Computed values

Task: estimate the rev-vdW-DF2 result for CH3 on Rh(211) with 5.6 preadsorbed Cl atoms per nm² (slab area 1.07 × 10⁻¹⁴ cm² per cell) (remark: this method missed its lab check on clean surfaces).
Answer: Ead (negative = bound) -1.91 eV and adsorption energy penalty vs. the clean surface (positive = weaker binding) 0.51 eV

Task: estimate the PBE0-D3(BJ) on r2SCAN+rVV10 geometries result for one HF molecule in amorphous-phase GeS2 (site of lowest insertion energy in one supercell, nearest atom of the unperturbed glass 2.86 Å from its center, tightest contact H–S 2.09 Å) (remark: not checked against measurements; a learned potential made the glass).
Answer: solution energy (relative to the free gas, negative if bound) -0.41 eV

Task: estimate the RPBE-D3//r2SCAN+rVV10 result for acetic acid adsorbed on AlN(10-10), with one NH2 on each top Al and one H on each top N (coverage 1.08 × 10¹⁴ cm⁻², molecular state) (remark: not checked against measurements; at best metastable, as a reacted form is lower in r2SCAN+rVV10).
Answer: energy of adsorption, negative when adsorption is favorable -0.63 eV

Q: What does DFT-PBEsol give for interstitial Cl in a stack of amorphous Al2O3 between Ru(0001) electrodes (2.0 Å from the electrode's outer plane at interface 1, 10.5×10¹³ per cm²) (remark: one site in one model)?
A: The number of electrons donated to the metal gate by the defect, Bader partitioning is -0.42 and the Q_Bader(Cl) is -0.46 e.

Q: What does HSE06-D3(BJ)//r2SCAN+rVV10 give for the reaction Si-H* + Mg(EtCp)2 → Si-Mg(EtCp)* + EtCpH (ligand exchange on a hydrogen-ended surface) on dimerized silicon (100)-(2×1) with one Si–H bond per dimer atom (simulation box cross-sectional area: 1.18 nm2) (remark: not checked against measurements)?
A: The E(pre-reaction complex) − E(surface) − E(gas-phase reactant) is -0.85 eV, the E(separated products) − E(separated reactants) is 0.31 eV, the energy of the adsorbed products relative to the separated reactants, prior to desorption is -0.32 eV and the volatile by-product desorption energy is 0.63 eV.

Q: What does r2SCAN+rVV10 give for the band of the bend of OH bonded to Hf and two La (the highest in wavenumber of 4 such; one mode per cell) at the reacting site after the step O-HfCl3* + H2O → O-HfCl2(OH)* + HCl (earlier: HfCl4 binds at O-H and loses Cl as HCl) on hydroxylated hexagonal La2O3(0001) surface with 10.0 OH/nm² (computational cell 1.2 nm² in area) (remark: not checked against measurements; one of several forms of this termination; the product may have lower forms)?
A: The IIR per cell (E ⊥ surface) is 78 km/mol.

Q: What does r2SCAN with HSE06 band edges give for Co incorporated on the Ge sublattice in α-quartz GeO2 in P3121 (best-case growth conditions for incorporation, μ_Co = -1.77 eV and μ_Ge = -3.08 eV with the elemental standard states as zero) (remark: not converged with the cell's size; an unsure finite-size correction; not checked against measurements)?
A: The formation energy in the +4 charge state with the Fermi level at the valence band maximum is -0.83 eV.

Task: estimate the PBE0-D3(BJ) on r2SCAN+rVV10 geometries result for the reaction Hf-O + NH3 → Hf-NH2 + H-O of one molecule with one Hf-O bond in amorphous Hf2Si2O5N2 (at one 1.89 Å bond picked as typical, with the attacked Hf bonded to 3 O and 2 N, and the leaving O to 1 Si and 1 Hf at an angle of 157° to the bond) (remark: a learned potential made the glass).
Answer: calculated HOMO–LUMO gap at Γ of the initial molecule-free cell 4.96 eV and calculated Γ-point band gap of the supercell in the pre-reaction complex 4.99 eV